Computed values

ScAlN$_2$(110) (P4/mmm), 10.7 Å thick film / LDA / ionization potential (IP): 3.92 eV
CdHgTe$_2$(100) (Pmn2$_1$), 9.2 Å thick film / PBEsol / surface formation energy: 0.18 J/m2
Hf2ZrS6 (R-3), sheet, 1 layer / GLLB-SC / calculated VBM–CBM gap: 2.30 eV
HfTi$_7$Si$_8$ (Pm), neutral $\mathrm{V_{Ti}}$ (site 2 of 7), supercell size: 32 atoms, reference: pure elements / PBE / defect formation energy: 3.19 eV
MgZnSSe(11$\bar{2}$0) (P3m1), 7.9 Å thick film / PET-MAD-S 1.6 (machine-learned potential) / surface formation energy: 0.41 J/m2
WMoSi$_4$(100) (C2/m), 3.9 Å thick film / PBEsol / surface formation energy: 2.64 J/m2
InAl$_2$N$_3$ (P3m1) / r2SCAN / length of lattice vector a: 3.241 Å / unit cell dimension c: 15.90 Å
MgZnSe$_2$ (P3m1), $\mathrm{As_{Se}}$ (next to 4 Mg), 1 of 16 replaced / PBE / length of lattice vector a: 4.128 Å / unit cell dimension c: 13.72 Å / average nearest-neighbor distance at the 4-coordinate dopant site: 2.606 Å / change in cell volume per atom: 0.250 %
Ti3CN2 (P-3m1), (10-10) surface, 7.8 Å film / PBE / vacuum work function: 3.80 eV
CuSb2AlTe5 (P3m1), neutral Al-on-Cu antisite, 36-atom cell / PBE+D3(BJ) / mean outward relaxation of the nearest neighbours around the defect: 0.040 Å / maximum host-atom displacement: 0.257 Å
BiSbTe (P3m1) / PET-MAD-S 1.6 (machine-learned potential) / min. optical phonon freq. at Γ (imag. as negative): 19.08 cm-1
corundum (Al$_2$O$_3$), (0001) surface, 6.6 Å thick film / PBE0@PBE / ionization potential (IP): 8.56 eV
WMoS2Te2 (P3m1), As substituting for Te (next to 3 W), 1 in 8 / PBE (remark: doubtful: it includes the strain energy of another functional's geometry) / substitution energy E$_{sub}$: 0.32 eV
tetragonal BaTiO$_3$ / PBE / length of lattice vector a: 3.996 Å / unit cell dimension c: 4.227 Å [observed: a = 3.996, c = 4.03 Å (tetragonal perovskite, polycrystal, XRD)]
SnGeO$_4$(001) (P2$_1$/c), 9.8 Å thick film / HSE06 / calculated E$_g$ (direct): 2.230 eV
α-SnS (Pnma), (010) surface, 6.0 Å film / PBE / mean nearest-neighbour (NN) spacing: 2.508 Å / separation of the film's two opposite outermost atomic planes: 3.799 Å / smallest interatomic separation: 2.424 Å
Sn$_2$C$_3$Si$_7$ (Cm) / PBE / E$_f$: 0.43 eV/atom
AgAl (R-3m), (10-11) surface, 10.2 Å film / LDA (remark: doubtful) / density of states N(E) averaged over approximately E$_F$ ± 0.2 eV: 0.293 states/eV per atom
GaAlSb2 (P-4m2), (100) surface, 19.6 Å film / PBEsol / mean nearest-neighbour (NN) spacing: 2.650 Å / separation of the film's two opposite outermost atomic planes: 17.95 Å / smallest interatomic separation: 2.620 Å
VCoNiSi$_3$ (R3m) / MACE-MPA-0 (machine-learned potential) / volume per atom: 13.5 Å^3/atom
SnS$_2$ (I4$_1$/amd) / PBEsol / length of lattice vector a: 7.325 Å / unit cell dimension c: 10.35 Å
WGeSi (I4mm) / PET-OMAD-S (machine-learned potential) / volume per atom: 14.1 Å^3/atom
Ga$_4$AlAs$_5$ (I$\bar{4}$) / HSE06@PBE / calculated VBM–CBM gap: 1.44 eV [observed: Al0.2Ga0.8As (alloy, F-43m): band gap 1.7 eV (film, host layers of quantum well solar cell)]
MgZnO2 (P3m1), Cu substituting for Mg (site 1 of 3), 1 in 9 / PBEsol+U / total magnetization of the cell: 1 μ_B / maximum local spin moment: 0.711 μ_B
Sb2BiBrI2 (P21) / PET-MAD-S 1.6+D3(BJ) (machine-learned potential) (remark: doubtful: it relaxed to a cell whose proportions differ from the given one's by over 8%) / modulus of rigidity (Hill average): 8.21 GPa / E$_{VRH}$: 21.97 GPa / Poisson's ratio from the Hill-averaged bulk and shear moduli: 0.339 / longitudinal sound velocity v$_l$ (polycrystalline): 2.327 km/s / transverse elastic wave velocity in the polycrystal: 1.149 km/s / Debye temperature derived from elastic moduli: 117.4 K
TiSiC$_2$(11$\bar{2}$0) (P3m1), 6.4 Å thick film / r2SCAN / CBM depth below vacuum: 3.34 eV
HfSc$_3$N$_4$ (Pm$\bar{3}$m) / r2SCAN (remark: doubtful) / density of states N(E) averaged over approximately E$_F$ ± 0.4 eV: 0.141 states/eV per atom
MgCdAsCl(11$\bar{2}$0) (P3m1), 8.8 Å thick film / PBEsol (remark: doubtful: the cells may differ in a second way, such as a distortion that only some of them made, so their differences needn't come from the stated change) / CBM depth below vacuum: 5.00 eV
TaNb$_3$O$_8$(010) (Cmmm), 10.5 Å thick film / PBE / surface formation energy: 0.88 J/m2
Al$_2$Cu(100) (C2/m), 8.0 Å thick film / LDA / vacuum work function: 4.27 eV
WP (P$\bar{6}$m2) / PBEsol / length of lattice vector a: 3.214 Å / unit cell dimension c: 3.192 Å
spinel ZnGa$_2$O$_4$, neutral $\mathrm{V_{Zn}}$, 28-atom supercell / HSEsol / calculated widest gap in the density of states around E$_F$: 2.475 eV / calculated energy separation between the highest filled and lowest empty states: 1.041 eV / total magnetization of the cell: 2 μ_B / maximum local spin moment: 0.457 μ_B